## GaAl$_3$P$_4$ (space group P$\bar{4}$3m), $\mathrm{Ni_{Al}}$ center, alloy with an ordered atomic arrangement
r²SCAN results
Bader charge on Ni for defect charge state q = 0: 0.47 e
Bader charge on Ni for defect charge state q = -1: 0.46 e
Bader charge on Ni for defect charge state q = -2: 0.27 e

## monolayer MoS2, with one top S in 16 missing, reaction AlMe3 → AlMe2* + Me* (dissociative adsorption), 1.40 nm² supercell
r²SCAN+rVV10 results
remark: a structure isn't fully relaxed; its electronic state is in doubt
ΔE$_{ZPE}$ of the intrinsic activation barrier (adsorbed state → TS): 0.02 eV
zero-point correction to E$_{TS}$, with the separated reactants as the zero of energy: 0.03 eV

## amorphous ternary oxide containing indium and gallium in a mole ratio of 1 to 2, Ga atom (bonded to 4 O at 1.82 to 1.86 Å), defect-free, melt-quenched sample 7
LAK on r²SCAN geometries results
remark: such values missed their lab check; a learned potential made the glass
gallium-71 quadrupolar coupling C_Q: 12.4 MHz

## hydroxylated ($\bar{1}$11) surface of monoclinic HfO$_2$ with 2.3 terminal OH/nm² and 2.3 bridging OH/nm², band of the antisymmetric deformation of CH3 bonded to Al (2 modes per cell) at the reacting site after the step O-H* + AlMe3 → O-AlMe2* + CH4, 1.3 nm² surface cell
PBEsol results
remark: such values missed their lab check in r2SCAN+rVV10; the product may have lower forms
intensity-weighted harmonic frequency ΣI_iω_i/ΣI_i: 1378 cm^-1

## interstitial H near the interfaces of ZrO$_2$ over SiO$_2$ on Si(001), d = 4.9 Å into a-ZrO$_2$ from the first SiO$_2$/ZrO$_2$ interface (interface 2), 1×O in the +1 state, 3×Zr in the -1 state
HISS results
remark: one site in one model; the same calculation in HSE06 missed its lab check
thermodynamic transition level ε(+1/-1) relative to the Si valence band maximum: 0.44 eV

## amorphous Ga-Zn oxide (Ga:Zn = 2:1), Ga atom (neighbours O at 1.95, 1.95, 1.96 and 1.99 Å; H at 1.69 Å; nearest metal Ga at 2.67 Å; 1.69 Å from the defect) at an O vacancy with one H 2.0 Å away (charge -1; as H on metal; the missing O was bonded to 2 Ga and 2 Zn; the metals nearest to the vacant site are Ga at 1.5 Å, Zn at 1.6 Å, Ga at 2.0 Å, Zn at 2.7 Å and Zn at 2.8 Å)
r²SCAN results
remark: not checked against measurements; a learned potential made the glass; metals trap two of the electrons; without the cell's charged background, about 0.2 eV higher per unit of positive charge; with the core hole its sign may differ
initial-state contribution to the Ga 1s binding energy shift from the average over Ga atoms in the defect-free film: -0.06 eV
defect-induced initial-state shift in the Ga 1s binding energy of the same atom: -0.14 eV

## amorphous InGaZnO_x (In/Ga/Zn molar ratio 10/1/1), In atom (with a share of the trapped electrons; neighbours O at 2.08, 2.17 and 2.19 Å; nearest metal In at 2.93 Å; 2.66 Å from the defect) at interstitial H (charge -1; as a hydroxyl; nearest metals In at 2.6 Å, In at 2.6 Å, In at 2.7 Å, In at 2.8 Å and In at 3.1 Å)
LAK ΔSCF on r²SCAN geometries results
remark: not checked against measurements; a learned potential made the glass; it may ionize in a larger cell; metals trap two of the electrons, and in HSE06 such forms are almost never as stable as charge +1; without the cell's charged background, about 0.2 eV higher per unit of positive charge
ΔBE(In 3d) relative to the In mean in the defect-free film: -0.11 eV

## TiSi (space group Pnma), manganese hopping between interstitial positions, b < c < a
PBEsol on r²SCAN geometries results
Mn magnetic moment at the saddle point: 0 μB

## amorphous In-Zn oxide (In:Zn = 1:2), O atom (neighbours Zn at 1.83 Å (which has 3 O), Zn at 2.07 Å (4 O), Zn at 2.08 Å (4 O), Zn at 2.09 Å (4 O); 2.38 Å from the defect) at an O vacancy (charge +2; the missing O was bonded to 1 In and 3 Zn; nearest metals Zn at 2.1 Å, Zn at 2.3 Å, In at 2.6 Å, Zn at 2.9 Å and Zn at 2.9 Å)
LAK ΔSCF on r²SCAN geometries results
remark: not checked against measurements; a learned potential made the glass; without the cell's charged background, about 0.2 eV higher per unit of positive charge
ΔBE(O 1s) relative to the O mean in the defect-free film: 0.56 eV

## dissociation of adsorbed AlH$_3$Cl into AlH$_3$* and Cl* on Al-terminated Ni$_2$Al$_3$(10$\bar{1}$1)
harmonic transition-state theory on optB88-vdW//rev-vdW-DF2 results
remark: the same calculation in rev-vdW-DF2 missed its lab check on barriers
log10 k$_{fwd}$ (s⁻¹) at 200 °C: 9.7
log10 k$_{fwd}$ (s⁻¹) at 300 °C: 10.2
log10 k$_{fwd}$ (s⁻¹) at 400 °C: 10.5
base-10 logarithm of the per-site reverse rate constant in s⁻¹ at 300 °C and unit coverages: 8.1

## GaF$_3$(01$\bar{1}$2) slab at its fivefold-coordinated site, ligand transfer F* + AlCl3 → Cl* + AlFCl2, which hands Cl to a top Ga atom (originally bonded to 5 F), 2.01 nm² supercell
ωB97M-V//r²SCAN+rVV10 results
remark: r2SCAN+rVV10 missed its lab check on barriers; no saddle was found; the ligand ends on another atom
energy barrier from the adsorbed state: 2.01 eV

## clean Ru(0001), band of the antisymmetric deformation of CH3 bonded to N (mixed with the umbrella of CH3 bonded to N; the higher in wavenumber of 2 such; 2 modes per cell) at the reacting site before the step NMe2* → MeN=CH2* + H* (earlier: NMe2 is adsorbed alone), 1.0 nm² surface cell
PBEsol results
remark: not checked against measurements
per-cell infrared absorption intensity for light polarized normal to the surface: 2.3 km/mol

## α-cristobalite SiO$_2$(101) slab bearing 4.9 single silanols (≡Si-OH) per square nanometer of surface, loss peak (mostly the O-H stretch of OH bonded to Hf; the lower in wavenumber of 2 such) in the infrared difference spectrum (after less before, reacting groups only, field normal to the surface, 20 cm-1 line width) of the step Hf-O-H* + Ti(OMe)4 → Hf-O-Ti(OMe)3* + MeOH (earlier: HfCl4 binds at O-H and loses Cl as HCl, then H2O replaces the grafted group's Cl with OH, releasing HCl (three times)), 1.6 nm² surface cell
r²SCAN+rVV10 results
remark: such values missed their lab check in r2SCAN+rVV10; the product may have lower forms
vibrational frequency in the harmonic approximation: 3807 cm^-1

## breaking of the Si-N bond in a cluster model of SiCN, SiF$_3$-N(CH$_3$)SiH$_3$, on reaction with H$_3$PO$_4$ in the aqueous phase, associative pathway, 3 additional explicit waters, etchant concentration 1 mol/L
r²SCAN-D4/SMD//B3LYP-D4 results
remark: this method missed its lab check
Gibbs free energy of the reactant complex relative to the separated reactants at 25 °C: 27.6 kJ mol⁻¹
ΔG$_{TS1}$ relative to the sum of the isolated reactants (Si–O bond making, T = 25 °C): 33.5 kJ mol⁻¹
Gibbs energy change from the separated reactants to the first intermediate (adduct) at 25 °C: 13.1 kJ mol⁻¹
ΔG(separated reactants → TS2) at 25 °C (H transfer): 20.0 kJ mol⁻¹
relative Gibbs energy of the adduct INT2 (25 °C, separated reactants as zero): -20.9 kJ mol⁻¹
ΔG(TS3, Si–O formation) vs. separated reactants at 25 °C: 8.3 kJ mol⁻¹

## the reaction CH3CH* → CH3C* + H* on Ni/Si-terminated NiSi(010) (axes b < a < c)
r²SCAN+rVV10//rev-vdW-DF2 results
remark: the same calculation in rev-vdW-DF2 missed its lab check
activation barrier relative to the adsorbed reactant: 0.89 eV

## IrAl (space group Pm$\bar{3}$m), lithium diffusing by the vacancy mechanism, occupying the Ir lattice site, associated with a missing Ir atom
PBEsol on r²SCAN geometries results
remark: not checked against measurements; may not be converged with the cell's size
E$_b$(solute–vacancy), with E$_b$ > 0 for attraction: -0.11 eV

## amorphous ternary oxide containing indium and gallium in a mole ratio of 1 to 5, O atom (bonded to 1 In and 2 Ga at 1.82 to 2.13 Å), defect-free, melt-quenched sample 5
LAK on r²SCAN geometries results
remark: such values missed their lab check; a learned potential made the glass
oxygen-17 quadrupolar coupling C_Q: 6.05 MHz

## ordinary Hf–O bond near the interface between the HfO$_2$ film and the Ge(001) surface, 1.8 Å into the amorphous HfO2 from interface 1, the upper (001) face of Ge against HfO2, total charge 0, reaction: among the atoms of Hf-O + HF, a step that breaks O-Hf, O-Hf, O-Hf, O-Hf, Hf-O and O-H and forms O-Hf and O-H
r²SCAN+rVV10 results
remark: one path at one site in one model; not checked against measurements
initial-state energy relative to the isolated neutral site and gas-phase HF: -1.85 eV
FS energy referenced to the separated reactants, neutral site and gas-phase HF: -2.39 eV

## wurtzite Al$_{0.75}$Y$_{0.25}$N(0001) film sandwiched between Ta-terminated TaC(111) electrodes under short-circuit conditions, t$_{FE}$ = 8 cation layers, ordered alloy (minority-cation zigzag chains), B1-TaC strained to match the FE, single domain, abrupt electrode/FE interfaces
PBEsol on r²SCAN+rVV10 geometries results
remark: not checked against measurements; the electrode is strained by up to 6.2%
out-of-plane electric field in the film (negative when opposite to the polarization): 1.3 MV/cm

## three-step thermal ALD of Ir on the Ir(111) surface with sequential IrH(PF$_3$)$_4$, HI and H$_2$ exposures, doses: 10 Pa for 2 s then 100 Pa for 10 s then 100 Pa for 10 s, with 5 s purges
a mean-field microkinetic model on optB88-vdW//rev-vdW-DF2 (worse than guessing on published processes) results
remark: this model missed its lab check; no growth of Ir; that may be false, as this functional puts deposition too far uphill; not yet steady
net growth per cycle of iridium at a deposition temperature of 200 °C: 0.080 atoms/nm²

## an extra Br atom in amorphous Ti37Al27C36, mean over cells, without zero-point energy
PBEsol on rescaled r²SCAN geometries results
remark: not checked against measurements; a most stable site has a host atom moved to another place, and a lower one may have been missed; a site's energy may be too low, if the glass itself settled; the chain of hops may not join up in DFT; the glass itself settled at a site, which makes this unsure; for H in metallic glasses such barriers are mostly above the measured ones; a learned potential made the glass
diffusion activation energy: 3.22 eV

## rock-salt MgO, $\mathrm{Mn_{Mg}}$ center, charge 0, spin 5/2, about Oh symmetry, nucleus: Mg with 6 O at 2.06 to 2.11 Å, 4.22 Å from the atom with the most spin, mean of 6 alike
DD-PBE0 on HSE06 geometries results
e²qQ/h for ²⁵Mg: -1.90 MHz
integrated spin magnetization in the atom's Voronoi volume: 0.003 electrons

## R3m-phase InGaZnO$_4$ doped on the In site at Re/(Re + In) = 11.1 at.% (1.4×10²¹ Re atoms/cm³), periodically doped crystal, Ga and Zn segregated by layer, neutral dopants, cell held at the pristine r2SCAN size and shape, no spin-orbit interaction
r²SCAN results
remark: not checked against measurements
total magnetic moment per dopant: 2.98 μB
local magnetic moment of Re: 2.40 μB
magnetic moment on the neighbours of Re: 0.15 μB

## α-Al2O3 (space group R-3c), C on O's site next to La on Al's site, charge 0, atom: O with 1 C at 1.71 Å and 4 Al at 1.83 to 2.20 Å, 1.7 Å from the defect
HSE06 ΔSCF on r²SCAN geometries results
remark: such values missed their lab check
E$_B$(O 1s) − E$_B$(O 1s, perfect crystal): 0.37 eV

## HfZrO4 (space group Pc), Y on Hf's site, polar orthorhombic phase, Hf and Zr in alternate (001) planes, charge 0, spin 1/2, about C1 symmetry, nucleus: Hf with 7 O at 2.09 to 2.21 Å, 2.13 Å from the atom with the most spin
HSE06 results
remark: a lower, rearranged state exists; the defect's images may have set the spin's place; the isotropic part lacks core polarization
¹⁷⁷Hf HFC principal value A$_{ii}$ (lowest in magnitude): -16.5 MHz
¹⁷⁷Hf principal hyperfine coupling constant (middle by magnitude): -16.9 MHz
¹⁷⁷Hf HFC principal value A$_{ii}$ (greatest in magnitude): -18.4 MHz

## bare Co(0001), reaction WF4* → WF3* + F* (further dissociation; following WF6 → WF5* + F* and then WF5* → WF4* + F*; the grafted W is bonded to five Co of the surface), 0.84 nm² cell
RPBE//r²SCAN+rVV10 results
remark: not checked against measurements
ΔE$_{rxn}$: 0.95 eV
reaction energy into the product at the optimal site identified: 0.91 eV

## hydroxylated rutile SnO2(110), with 4.7 terminal OH and 4.7 bridging OH per nm², reaction O-H* + Sn(tBu)(NMe2)3 → O-Sn(tBu)(NMe2)2* + HNMe2 (first ligand exchange), 1.29 nm² cell
RPBE//r²SCAN+rVV10 results
remark: not checked against measurements; sensitive to the slab's thickness
pre-reaction adsorption energy, negative when bound: 0.42 eV
energy of the separated products relative to the separated reactants: 0.02 eV
overall reaction energy at the best site found, separated reactants to separated products: -0.01 eV
reaction energy excluding product desorption (separated reactants to adsorbed products): 0.40 eV
desorption energy of the gas-phase product: -0.38 eV

## reaction Rh(acac)(cod)* → Rh(cod)* + acac* on Rh(211) precovered with 7.9 O per nm², 1.78 nm² cell, acac: acetylacetonate, cod: 1,5-cyclooctadiene
r²SCAN+rVV10//rev-vdW-DF2 results
remark: the same calculation in rev-vdW-DF2 missed its lab check on clean surfaces' barriers; the surface itself rearranges; only an estimate, as no saddle converged; the slab's lower magnetic state isn't used
activation barrier relative to the adsorbed reactant: 0.49 eV

## cubic BAs (space group F$\bar{4}$3m), $\mathrm{Na_{B}}$ center, relaxed off-site Na, interstitial–vacancy-like configuration, defect charge -2, excluding scattering by free electrons and holes
PBEsol (partly with r²SCAN force constants) + T-matrix and Boltzmann transport results
remark: the same calculation in r2SCAN missed its lab check on dopants that give free carriers; rough, as it's largely extrapolated to long waves; from a small supercell, whose images affect the defect strongly; rough, as a distortion around the defect is nearly unstable
lattice thermal conductivity at room temperature for a defect concentration of 1 × 10²¹ cm⁻³: 29.2 W/m-K

## fluorinated wurtzite-phase ZnO(10$\bar{1}$0) carrying 11.9 F/nm², surface Zn atom (bonded to 2 F and O, and to 2 F of the adsorbate; 2.6 Å below the adsorbate-free surface's top heavy atom) beside reacted MoF6 (split into F5MoO (with O from the slab, on Zn) and F (on Zn)), surface concentration Γ = 0.75 nm⁻²
r²SCAN ΔSCF on r²SCAN+rVV10 geometries results
remark: its lab check passed, but had no case like this; the surface is metastable, as it has a lower form; its calibration, in a metal, may not carry over; other products may be lower
Zn 2p3/2 binding energy (referenced to the vacuum level of the adsorbate-free surface, calibrated to one measured line): 1028.89 eV

## gas-phase dissociative ionization e⁻ + Ti(NMe2)(OH)2 → Ti(OH)2 + NMe2⁺ (rearranged) + 2 e⁻
PBE0-D3(BJ)//ωB97X-D3(BJ) results
remark: not checked against measurements
0 K thermochemical threshold energy: 9.32 eV

## 4H-SiC, $\mathrm{P_{C}}$–$\mathrm{V_{Si}}$, 4H polytype, charge -3, on the Si site with 4 C at 1.88 to 1.89 Å and the C site with 4 Si at 1.89 Å, atom: Si with 3 C at 1.88 to 1.91 Å and 1 P at 2.18 Å, 2.2 Å from the defect
HSE06 ΔSCF on r²SCAN geometries results
remark: such values missed their lab check; the frozen core may make Si's shifts 10 to 20% too large
Si 2p core-level shift relative to the same site in the perfect crystal: -1.37 eV
Si 2p core-level binding energy shift relative to the average over Si sites in the perfect crystal: -1.35 eV